Simulation summary

We ran PBEsol on the band of the antisymmetric Si-Cl stretch of Cl bonded to Si (2 modes per cell) at the reacting site after the step O-H* + Si(nPr)Cl3 → O-SiCl3* + C3H8 on SiO2(101) (α-cristobalite, 4.9 single silanols/nm²) (1.6 nm² cell) (remark: not checked against measurements; the product may have lower forms; rough, from few k-points) and found that its IR intensity per cell summed over both in-plane directions is 330 km/mol.